Task: estimate the HSE06 hybrid DFT result for an extra H atom at an interstitial site in an amorphous HfO2 stack between TaN(001) electrodes, O-enriched by 4.8 per nm² (distance to the outermost electrode plane 1.8 Å, interface 1, sheet density 8.0×10¹³ cm⁻²) (remark: one site in one model).
Answer: number of electrons transferred from the defect to the electrode (Bader) -0.41 and net atomic charge of H from Bader analysis -0.47 e

Q: What does r2SCAN on r2SCAN+rVV10 geometries give for a C atom (in C2H6Si; bonded to 3 H and Si; one of 2 alike) of the adsorbed product of the step O-H* + O-SiMe2(NMe2)* → (O)2SiMe2* + HNMe2 (earlier: SiMe2(NMe2)2 binds at O-H and loses NMe2 as HNMe2) on am-SiO2 with a surface OH concentration of 4.1 per nm² (adsorption density 0.69 nm⁻²) (remark: one small patch, and a learned potential made the glass; the surface is metastable, as it has a lower form; the product may have lower forms)?
A: The ground-state Bader charge of C is -0.81 e, the atoms-in-molecules (AIM) charge on C with the core vacancy present and its charge counted is -1.41 e, the ΔN_Bader of the adsorbate (core-hole state minus ground state, overestimates charge transfer) is 0.11 and the highest minus lowest initial-state C 1s core-level shift (CLS) among like atoms is 0.22 eV.

Task: estimate the HSE06 hybrid DFT result for a W–O defect pair (W_Hf–O_i) in baddeleyite-type HfO2 (minimum-energy configuration at every charge state) (remark: not checked against measurements).
Answer: (0/-) charge transition level above the VBM 3.31 eV, linear pressure coefficient of ε(0/-1) − E_VBM 4 meV/GPa and pressure dependence of the (0/-1) level depth below EC, d(EC − ET)/dP -4 meV/GPa

Task: estimate the RPBE//rev-vdW-DF2 result for the reaction TaH* → Ta* + H* on N-terminated ε-TaN(10-11) (remark: this method puts whole depositions too far uphill).
Answer: ΔE_rxn (species adsorbed separately) 0.20 eV

Q: What does PBEsol + transition-state theory with r2SCAN vibrations give for Zr3Al (space group Pm-3m) (0.2 at.% excess Zr) (remark: the same calculation in r2SCAN missed its lab check on diffusion in compounds; leaves out a mechanism that could be faster; a lower path may exist)?
A: The Arrhenius activation energy of the Al net-transport diffusion coefficient (not the tracer one) at 300 °C is 3.83 eV, the log10 of the mass-transport (non-tracer) diffusion coefficient of Al in cm²/s at 100 °C is -53.6, the log10 of the mass-transport (non-tracer) diffusion coefficient of Al in cm²/s at 300 °C is -35.5 and the log10 of the mass-transport (non-tracer) diffusion coefficient of Al in cm²/s at 400 °C is -30.5.

Task: estimate the RPBE//r2SCAN+rVV10 result for the etch step (*Si)2SiBr2 + Br(g) → (*Si)SiBr3 + *Si• (Br• breaking the Si-Si back bond; once the site has reacted with 1 HBr) on Si(111):H with one H per top Si (simulation cell with a 1.15 nm² cross-section parallel to the surface) (remark: r2SCAN+rVV10 missed its lab check on barriers; its electronic state is in doubt; semilocal DFT tends to lower or remove radicals' barriers; the path was followed in a higher electronic state; the saddle covers only a later part of the step; the saddle covers only part of the step).
Answer: energy barrier for the back reaction 0.38 eV

Task: estimate the rev-vdW-DF2 result for one Sn atom on substrate-free monolayer 1H-TaS2 with an isolated O_S point defect in the top S sublayer (remark: the same calculation in r2SCAN+rVV10 missed its lab check).
Answer: binding energy at the most stable site, relative to the free atom (positive = bound) 3.91 eV, saddle-point energy for passing through, measured from the free-atom limit 1.62 eV, ΔE at the most stable site vs. bulk Sn -0.62 eV, formation energy of the pass-through transition state, referenced to bulk Sn 4.91 eV, energy of the lowest-energy site referenced to the adatom on the pristine sheet -0.03 eV and ETS for penetration vs. adatom on the pristine sheet 5.50 eV

Q: What does LAK on r2SCAN geometries give for an In atom (bonded to 6 O; 2.90 Å from the defect) at interstitial H (charge -1; as a hydroxyl; nearest metals In at 2.6 Å, In at 2.7 Å, In at 2.8 Å, In at 2.9 Å and In at 3.0 Å) in amorphous In2O3 (remark: such values missed their lab check, which had only other elements; a learned potential made the glass; metals trap two of the electrons, and in HSE06 such forms are almost never as stable as charge +1; includes a lasting rearrangement of the glass; the sign means little, as η is near 1)?
A: The ¹¹⁵In quadrupole coupling C_Q (eQV_zz/h) is 186 MHz.

Q: What does scalar-relativistic r2SCAN give for an isolated pair of neutral Na and Sb atoms (lowest electronic state found, classical scattering by the repulsive part of the potential, by centre-of-mass energy) (remark: not checked against measurements)?
A: The cross section for momentum transfer at an energy of 100 eV is 3.63 Å², the cross section for momentum transfer at an energy of 300 eV is 2.20 Å², the cross section for momentum transfer at an energy of 1000 eV is 1.08 Å² and the cross section for momentum transfer at an energy of 3000 eV is 0.508 Å².

Q: What does harmonic transition-state theory on rev-vdW-DF2 give for the reaction Al(CH3CH(CH2)CH3)(N(CH3)2)* → Al(CH3CH(CH2)CH3)* + N(CH3)2* on Al-terminated Al3Ta(110) (remark: this method missed its lab check on barriers)?
A: The 200 °C forward rate constant, log10(k/s⁻¹) is 3.0, the 300 °C forward rate constant, log10(k/s⁻¹) is 4.8, the 400 °C forward rate constant, log10(k/s⁻¹) is 6.1 and the log10 of the reverse reaction rate per site in s⁻¹ at unit coverages and 300 °C is 9.1.

Q: What does RPBE//rev-vdW-DF2 give for the H-transfer step from adsorbed C2H5 to the Ir(111) surface, C2H5* → C2H4* + H* (remark: not checked against measurements)?
A: The ΔE_rxn (species adsorbed separately) is -0.13 eV.

Q: What does DD-r2SCAN give for a W–vacancy defect pair (W_Hf–v_Hf) in ordered Hf0.5Zr0.5O2 (space group Pc) (chemically ordered alloy, most stable configuration at every charge state) (remark: not checked against measurements)?
A: The lowest principal value of the force dipole tensor at defect charge q = -2, Fermi level at the top of the valence band (positive when it dilates the crystal) is 0.5 eV, the intermediate principal component of the defect elastic dipole in charge state -2, Fermi energy at the valence-band maximum, positive for a defect that expands the host is 6.7 eV and the maximum principal elastic dipole, charge -2, EF − E_VBM = 0 (positive for expansion) is 7.8 eV.